DFT results

At the r²SCAN level, Hf2As(10-10) surface (No. 189) (12.5 Å thick film) shows a density of electronic states g(E) within roughly 0.2 eV on either side of the Fermi level of 0.616 states/eV per atom.

At the GGA-PBEsol level, Zr2PdZn2 (No. 127) shows a density of electronic states g(E) within roughly 0.2 eV on either side of the Fermi level of 0.775 states/eV per atom.